Calculated properties

With PET-OMat-S+D3(BJ) (machine-learned potential), we obtain for a 2D form of 2H-SnS₂ (5L) an energy of cleavage of 0.3 J/m^2.